Crystal & System & Functional & Remark & Lowest-formation-energy charge state with the Fermi level at the valence band edge of amorphous InGa$_{3}$Zn$_{2}$O$_{8}$ [e] & Equilibrium charge state at E$_{F}$ = E$_{C}$ in a-InGa$_{3}$Zn$_{2}$O$_{8}$ [e] \\
\hline
interstitial O near the interface of amorphous HfO2 on amorphous InGa3Zn2O8 & 0.3 Å into the amorphous InGa3Zn2O8 from interface 1, bonded to 1 O + 2 Zn at charge +1, bonded to 2 Hf + 2 Zn at charge -2 & HISS & one site in one model; shallow levels aren't counted; includes a wider rearrangement of the stack & 1 & -2 \\
N on O's site with added H near the interface of amorphous Al2O3 on amorphous InGa3Zn2O8 & 6.3 Å into the amorphous InGa3Zn2O8 from interface 1 & DFT (r2SCAN) & one site in one model; shallow levels aren't counted; the passivant doesn't stay bonded at the defect; includes a wider rearrangement of the stack; a more oxidized form may be more stable & 6 & 0.00 \\